Calculated properties

clean AlN(10-10), reaction Ga(C2H5)3(g) → Ga(C2H5)2* + C2H5* (dissociative adsorption; Ga(C2H5)2 goes to the N atom and C2H5 to the Al atom) at two top atoms that face each other across a trough (bare Al and bare N), 1.23 nm² cell / RPBE//r2SCAN+rVV10 (remark: r2SCAN+rVV10 missed its lab check on barriers; a higher saddle may lie on the way) / surface reaction barrier from the adsorbed reactant, E_act 0.18 eV / E_TS − E(separated reactants) -0.34 eV / ΔE‡_rev 0.36 eV
MgO (magnesium oxide) in No. 225, magnesium-site silver (Ag_Mg), total magnetic moment 1 μB for q = +2 and 2 μB for q = +1 / DD-r2SCAN / offset ΔQ of the potential energy curve minima for charge states +2 and +1 1.36 amu^½ Å / peak atomic displacement for the +2/+1 charge-state pair 0.14 Å
rhombohedral barium titanate in No. 160, oxygen-site boron (B_O), atoms exchanged with reservoirs of the pure elements / HSE06 (remark: an unsure finite-size correction; not checked against measurements) / midgap formation energy 0.60 eV / preferred defect charge q with the electron chemical potential at mid-gap 5 e / formation energy at the VBM for charge state +5 -9.80 eV
α-quartz germanium dioxide, hafnium-hafnium pair (Hf_Ge–Hf_Ge), charge +1, spin 1/2, about C1 symmetry, nucleus: Hf with 5 O at 1.92 to 2.28 Å, part of the defect, 2.13 Å from the atom with the most spin / DD-PBE0 on HSE06 geometries (remark: a lower, rearranged state exists) / net unpaired spin inside the atomic Voronoi polyhedron -0.021 electrons
monoclinic ZrO2 in P21/c, Ga on Zr's site next to Ge on Zr's site, charge 0, spin 1/2, about C1 symmetry, nucleus: O with 1 Ga at 1.91 Å and 2 Zr at 2.21 to 2.25 Å, 2.26 Å from the atom with the most spin / HSE06 (remark: a lower, rearranged state exists) / p-orbital spin population in the atom's PAW sphere 0.318 electrons
ZrN (zirconium nitride) in No. 225, zirconium-site palladium (Pd_Zr), element-rich limits at μ_i = μ_i(pure element) or where a vacancy formation energy reaches zero, other compounds neglected / PBEsol on r2SCAN geometries (remark: not checked against measurements) / solution energy of Pd under Zr-rich conditions, relative to bulk Pd 4.33 eV / solution energy of Pd under N-rich conditions, relative to bulk Pd 1.36 eV
otherwise clean GaAs(110) surface, reaction PH3(g) + Cl* → PH2* + HCl(g) (exchange with a surface group; the molecule's H atom bonds to the surface group's Cl atom, and the rest of the molecule stays on the surface) at a surface Ga atom, H adsorbed on a neighbouring As atom, 1.35 nm² slab cell / transition-state theory on r2SCAN+rVV10 (remark: not checked against measurements; a lower path may exist; the barrier may be largely the molecule's release from another site; the products lie above the transition state) / base-10 logarithm of the per-site rate (s⁻¹, per free site) of barrier crossing from the gas at 1 Torr and 400 °C -2.6 / base-10 logarithm of the per-site rate (s⁻¹, per free site) of barrier crossing from the gas at 1 Torr and 550 °C -1.7 / base-10 logarithm of the per-site rate (s⁻¹, per free site) of barrier crossing from the gas at 1 Torr and 700 °C -1.0 / log10 of the surface reaction rate constant in s⁻¹, starting from the adsorbed state, at 400 °C 0.5 / log10 of the surface reaction rate constant in s⁻¹, starting from the adsorbed state, at 550 °C 2.8 / log10 of the surface reaction rate constant in s⁻¹, starting from the adsorbed state, at 700 °C 4.3
bare Si(100), with buckled dimers (p(2×2)), reaction ZrCl4 → ZrCl3* + Cl* (dissociative adsorption), 1.18 nm² cell / r2SCAN+rVV10 (remark: this method missed its lab check on barriers; a higher saddle may lie on the way; the saddle covers only a later part of the step; the saddle covers only part of the step) / barrier ΔE‡ to the back reaction 0.04 eV
gaseous SnMeCl, name: chloro(methyl)tin / binary-encounter-Bethe (BEB) theory on Hartree-Fock orbitals with an ωB97M-V threshold (remark: this method missed its lab check) / total electron ionization (EI) cross-section maximum 10.6 Å²
Cr monomer at a close-packed step on Rh(100) / transition-state theory on PBEsol (remark: the same calculation in r2SCAN+rVV10 missed its lab check on barriers; functionals disagree on its spin) / adatom jump rate per path on the terrace at 25 °C 0.024 s⁻¹ / adatom jump rate per path on the terrace at 100 °C 18 s⁻¹ / adatom jump rate per path on the terrace at 250 °C 34000 s⁻¹ / adatom jump rate per path on the terrace at 400 °C 2.2e+06 s⁻¹
gaseous Pt(MeCp)(CH3)2Br / ωB97X-D3(BJ) / permanent electric dipole moment (μ) 5.14 D
HfSiO4 in I41/amd, Y on Hf's site next to interstitial H, charge +1, spin 1/2, about C1 symmetry, nucleus: O with 1 Si at 1.66 Å and 2 Hf at 2.20 to 2.26 Å, 2.43 Å from the atom with the most spin / r2SCAN on HSE06 geometries (remark: in a test radical the isotropic part was over 25% off the all-electron value) / isotropic ¹⁷O hyperfine constant A_iso -44.7 MHz / anisotropic ¹⁷O hyperfine coupling constant b (A∥ = a + 2b) -42.6 MHz